Computed values

## TiC (No. 225), ruthenium diffusing by the vacancy mechanism, substitutional on the Ti site, paired with V_Ti
optB86b-vdW on r2SCAN geometries results
remark: the same calculation in r2SCAN missed its lab check; an upper bound; a lower path may be missing
activation energy of diffusion at a fixed vacancy concentration: 4.38 eV

## a-In-Zn-O (cation ratio In:Zn = 1:5), O atom (bonded to 4 Zn; 2.49 Å from the defect) at interstitial H (charge -1; as H on metal; nearest metals Zn at 1.6 Å, Zn at 1.9 Å, Zn at 2.4 Å, Zn at 2.4 Å and Zn at 2.9 Å)
LAK on r2SCAN geometries results
remark: such values missed their lab check; a learned potential made the glass; usually not the lowest form at this charge
quadrupole coupling C_Q of ¹⁷O: 0.94 MHz

## ordered Hf<sub>0.5</sub>Zr<sub>0.5</sub>O<sub>2</sub> (No. 7), O<sub>i</sub>–O<sub>i</sub> center, polar orthorhombic phase, Hf and Zr in alternate (001) planes, charge -1, spin 1/2, about C1 symmetry, nucleus: O with 1 O at 2.01 Å, 2 Zr at 2.06 to 2.10 Å and 1 Hf at 2.31 Å, part of the defect, 2.01 Å from the atom with the most spin
r2SCAN on HSE06 geometries results
remark: this charge is never the stable one; in a test radical the isotropic part was over 25% off the all-electron value
isotropic ¹⁷O hyperfine coupling a: -98.1 MHz
axial ¹⁷O hyperfine coupling b (A∥ = a + 2b): -60.3 MHz

## AlMe3 adsorbed on fluorinated wurtzite ZnO(0001), with 5.6 bridging F per nm², molecularly adsorbed at 0.92 per nm²
r2SCAN+rVV10 results
remark: the slab has an unscreened polarization field; at best metastable, as a reacted form is lower in r2SCAN+rVV10; a bond of the surface opens
deformation energy of the surface: 1.01 eV
deformation energy of the adsorbate: 1.28 eV
interaction energy of the deformed adsorbate and surface: -4.32 eV
nonlocal dispersion term of the adsorption energy: -0.41 eV

## Si, S<sub>Si</sub>–V<sub>Si</sub> center, net spin moment: 0 μB for charge 0, 1 μB for charge -1
HISS results
remark: the spin is unsure; a lower electronic state was found; other motions may carry the capture; the carrier changes its orbital on the way; such barriers missed their lab check, and real ones can be far lower
Marcus capture barrier (hole capture at charge -1): 1.05 eV

## GaN, layered hexagonal, buckling suppressed by constraint, Gd dopant on 8.33% of cation sites, in-plane lattice fixed to that of wurtzite (0001) at +2% biaxial strain, one Ga<sub>44</sub>Gd<sub>4</sub>N<sub>48</sub> special quasirandom structure
r2SCAN meta-GGA results
remark: not checked against measurements
lattice constant a: 3.307 Å
lattice constant c: 4.956 Å

## zinc-blende GaAs (F-43m), Ga on As's site, charge -1, spin 1/2, about C3v symmetry, nucleus: Ga with 4 Ga at 2.38 to 2.55 Å, part of the defect and with the most spin
r2SCAN on HSE06 geometries results
remark: the isotropic part lacks core polarization; in a test radical the isotropic part was over 25% off the all-electron value
isotropic ⁶⁹Ga hyperfine coupling a: -90.6 MHz
axial ⁶⁹Ga hyperfine coupling b (A∥ = a + 2b): 67.7 MHz

## an isolated pair of neutral Sc and Ag atoms, lowest electronic state found, spin-unrestricted
scalar-relativistic r2SCAN results
expectation value of S² (0.25 Å apart): 0.00
expectation value of S² (0.3 Å apart): 0.00
expectation value of S² (0.35 Å apart): 0.00
expectation value of S² (0.4 Å apart): 0.00
expectation value of S² (0.45 Å apart): 0.00
expectation value of S² (0.5 Å apart): 2.01

## gas-phase reaction [In(vinyl)3]2 → 2 In(vinyl)3
CCSD(T)//PBE0-D3(BJ) results
remark: not checked against measurements
dissociation enthalpy at 298 K: 82.9 kJ/mol

## reaction Rh(acac)(CO)2* → Rh(CO)2* + acac* on Si-terminated MnP-type RhSi(011) (axes b < a < c), acac: acetylacetonate
rev-vdW-DF2 results
Rh-O distance in the transition state (breaking bond): 2.37 Å
magnitude of the transition state's imaginary frequency (rigid slab): 33 cm-1
net Bader charge on the adsorbate in the transition state: -1.21 e
zero-point correction to the forward barrier: 0.00 eV

## AlSb, N<sub>Sb</sub>
HSE06 hybrid DFT results
remark: a charge may not be stable; spin-orbit coupling matters here, and is left out
transition level above valence band (-1/-2): 1.62 eV
transition level below conduction band (-1/-2): 0.13 eV

## amorphous indium gallium zinc oxide with an atomic ratio of In:Ga:Zn = 1:1:2, Zn atom (neighbours O at 1.93, 1.94 and 2.23 Å; nearest metal Zn at 2.61 Å; 1.74 Å from the defect) with the most spin in its sphere at an O vacancy (charge +1; the missing O was bonded to 1 In, 1 Ga and 2 Zn; nearest metals Zn at 1.7 Å, Zn at 2.0 Å, In at 2.3 Å, Ga at 2.9 Å and Ga at 3.7 Å)
LAK on r2SCAN geometries results
remark: a learned potential made the glass; this form is never the stable one in HSE06
net s spin on the atom (in its PAW sphere): 0.083 electrons
net p spin on the atom (in its PAW sphere): 0.070 electrons
net d spin on the atom (in its PAW sphere): 0.000 electrons

## β-Si<sub>3</sub>N<sub>4</sub>(0001) with mixed OH/NH termination (6.0 and 6.0 groups per nm², respectively), HfCl4 adsorbed on a full inhibitor layer of bis(dimethylamino)dimethylsilane (bound by SiMe2(NMe2)2 + H* → SiC4H12N* + C2H7N; 2.0 per nm²), 1.50 nm² periodic slab, gas held at 10 Pa
transition-state theory on rev-vdW-DF2//r2SCAN+rVV10 results
remark: not checked against measurements; the slab has a lower form; with estimated vibrations
log10 of the equilibrium fractional coverage by the intact molecule, ignoring reactions (250 °C): -7.6

## a-SiO<sub>2</sub> surface with OH coverage of 4.1 nm⁻², etch step (*O)3SiCl + HF(g) → (*O)2SiClF + *OH (HF breaking the Si-O back bond), Si site, reactant r(Si-O) = 1.61, 1.63, 1.64 Å and r(Si-Cl) = 2.01 Å, rupture of the 1.64 Å bond, A<sub>cell</sub> = 1.45 nm²
HSE06-D3(BJ)//r2SCAN+rVV10 results
remark: r2SCAN+rVV10 missed its lab check on barriers; one patch of a glass that a learned potential made; one site of one small amorphous model; the surface is metastable, as it has a lower form
activation barrier (from the adsorbed state): 1.43 eV
transition-state energy (relative to the separated reactants): 0.81 eV
reverse barrier: 1.99 eV

## zinc blende Ga0.75Sc0.25N with Al on 16.7% of the cation sites, stress-free, one quasi-random Ga28Sc12Al8N48 cell
HSE06 on r2SCAN+rVV10 geometries results
remark: this method missed its lab check
theoretical band gap (counting any defect levels): 3.88 eV

## reaction Si2H6* → 2 SiH3* on Si-terminated tetragonal MoSi2(112) precovered with 7.3 O per nm², in-plane cell area 1.24 nm²
optB88-vdW//rev-vdW-DF2 results
remark: the same calculation in rev-vdW-DF2 missed its lab check on clean surfaces' barriers; the layer has a lower arrangement that the search missed; the surface itself rearranges; counts from the reactant's rearranged layer; may include a further rebuilding of the surface; DFT didn't follow the whole path
energy of the transition state less that on the clean surface, both relative to the gas: -0.25 eV

## a free-standing (101) film of 5 cation layers cut from tetragonal (P42/nmc) ZrO2, indexed on a 3.6 × 3.6 × 5.2 Å cell, at +1.5% biaxial strain, bare
one-shot HSE06 on r2SCAN+rVV10 orbitals and geometries results
remark: not checked against measurements; it may have no barrier to the lower form; only metastable
surface energy (mean of both faces, relative to the equally strained crystal): 1.21 J/m²
energy relative to the bulk monoclinic (P21/c) phase without strain: 463.0 meV per cation

## Ga3≡N• dangling bond near the Si<sub>3</sub>N<sub>4</sub>/polar GaN interfaces, 1.0 Å deep in GaN, interface 2, N-face (000-1) GaN/Si<sub>3</sub>N<sub>4</sub>
HSE06 hybrid DFT results
remark: one site in one model; the defect moves or rebonds away from this site; this method failed its lab check on Si and SiC
transition level above valence band of GaN (+1/-1): 1.37 eV
transition level below conduction band of GaN (+1/-1): 1.84 eV
transition level above valence band of amorphous Si3N4 (+1/-1): 1.09 eV
transition level below conduction band of amorphous Si3N4 (+1/-1): 3.35 eV

## amorphous InGaZnO4 of low density (4.75 g/cm³), In atom (with a share of the trapped electrons; neighbours O at 2.04, 2.19, 2.32 and 2.40 Å; nearest metal In at 2.90 Å; 5.04 Å from the defect) at an O vacancy holding one H (charge -1; as H on metal; the missing O was bonded to 3 In; nearest metals In at 2.0 Å, In at 2.2 Å, In at 2.3 Å, Ga at 3.2 Å and Zn at 3.6 Å)
HSE06 on r2SCAN geometries results
remark: such values missed their lab check, which had only other elements; a learned potential made the glass; it may ionize in a larger cell; metals trap two of the electrons, and in HSE06 such forms are almost never as stable as charge +1
quadrupole coupling C_Q of ¹¹⁵In: -407 MHz
field-gradient asymmetry η: 0.69

## perovskite BaTiO<sub>3</sub> with 1 Ti replaced by Sn in a supercell of 8 formula units, R3m phase, no external stress
r2SCAN+rVV10 results
remark: not checked against measurements
largest displacement of O from its ideal site: 0.08 Å

## the gas-phase dissociative ionization e⁻ + GaClBr2 → GaBr2 + Cl⁺ + 2 e⁻
ωB97M-V//ωB97X-D3(BJ) results
remark: not checked against measurements
thermochemical threshold energy at 0 K: 17.02 eV

## second transition structure along the aqueous reaction pathway for water-induced Si–O scission in SiO<sub>2</sub> modeled as a SiF<sub>3</sub>-OSi(OH)<sub>2</sub>F cluster, 3 further explicit waters, in pure water, associative path; at this point: H transfer
ωB97M-V/SMD//B3LYP-D4 results
Si-O Wiberg bond order (bond to the leaving group): 0.66
intrinsic atomic orbital charge on the central Si: 2.04 e
intrinsic atomic orbital charge on the leaving O: -1.03 e

## GeH<sub>4</sub>/hydroxylated α-Al<sub>2</sub>O<sub>3</sub>(0001), bridging OH density 15.3 nm⁻², molecularly adsorbed at 0.73 per nm²
r2SCAN+rVV10 results
net Bader charge on the adsorbate: 0.01 e
vacuum level shift on adsorption: 0.09 eV

## 4H-SiC, As<sub>Si</sub>–N<sub>C</sub> center, 4H, q = 0, Cs symmetry
HSE06 at r2SCAN's lattice results
mean distance from N to 3 Si neighbours (for the defect's N): 1.753 Å

## 3C-SiC (F-43m) with N on 3.7% of the Si sites (1.8×10²¹ cm⁻³), periodic array of neutral dopants, at the undoped r2SCAN lattice, site symmetry 3m, no spin-orbit coupling
r2SCAN meta-GGA results
remark: not checked against measurements; the valence band edge is ill-defined
theoretical mean energy of the majority-spin impurity band in the gap (above the valence band edge): 1.01 eV
theoretical bottom of the majority-spin impurity band in the gap (above the valence band edge): 0.60 eV
theoretical top of the majority-spin impurity band in the gap (above the valence band edge): 1.33 eV
filling of the majority-spin impurity band in the gap: 100 %
share on N of the majority-spin impurity band in the gap: 36 %
share on N's neighbors of the majority-spin impurity band in the gap: 33 %

## C54 TiSi2(001) / 4 atomic planes of hcp Ti(0001) / C54 TiSi2(001) junction, bottom crystal first, 7:19:7 matched surface cells, up to 1.2% strain, close-packed rows rotated 11° in the second crystal and 11° from those in the third, indexed with a < b < c
PBEsol + Landauer transport results
remark: the same calculation in r2SCAN missed its lab check on sharp joins of pure metals; an idealized interface; its magnetic state is unsure; a lower structure may exist
specific resistance: 3.65 fΩ m²
mean electron reflection probability: 65.9 %
Landauer conductance per area: 0.1809 ×10¹⁵ S/m²

## N<sub>2</sub>O + bare rutile SnO<sub>2</sub>(110) system, molecularly adsorbed at 0.78 per nm²
ωB97M-V//r2SCAN+rVV10 results
remark: depends on the slab's thickness
adsorption energy (negative if bound): -0.63 eV

## P substituting for one Cu atom at a depth of 4.1 Å in Cu(111)
rev-vdW-DF2 results
height of P above the clean surface's top atoms: -4.16 Å
displacement of P from the lattice site: 0.01 Å
distance from P to the nearest Cu: 2.54 Å
Bader charge of P: -0.43 e
largest displacement of a host atom: 0.02 Å

## the gas-phase reaction MoOF4 + Si(OSiH3)3 → MoOF3 + SiF(OSiH3)3, second reactant: a molecular model of an E′ centre, which is a threefold Si with an unpaired electron; surface modeled: silica
ωB97X-D3(BJ) results
Hirshfeld charge on the Mo in the first product: 1.05 e
Si-F distance (new bond in the second product): 1.58 Å
Si-F Mayer bond order (new bond in the second product): 1.22
Hirshfeld charge on the Si at the reaction site in the second product: 0.63 e

## one Cr atom on a free-standing octahedral (1T) HfS<sub>2</sub> monolayer missing one S atom from its upper face
HSE06+rVV10 on r2SCAN+rVV10 geometries results
remark: the same calculation in r2SCAN+rVV10 missed its lab check
binding energy (at its deepest site, against the free atom, positive if bound): 2.55 eV
energy relative to the free atom (at the transition state for passing through): -0.27 eV
energy relative to an adatom on the pristine sheet (at its deepest site): -0.37 eV
energy relative to an adatom on the pristine sheet (at the transition state for passing through): 1.92 eV

## reaction Al(acac)* → Al* + acac* on Al/Ni-terminated NiAl(110), acac: acetylacetonate
optB88-vdW//rev-vdW-DF2 results
remark: this method puts whole depositions too far uphill
reaction energy (each species adsorbed separately): 1.43 eV

## (40-41) twin plane in WC-type WC
r2SCAN meta-GGA results
remark: not checked against measurements; a lower structure may exist
work of separation: 4.74 J/m²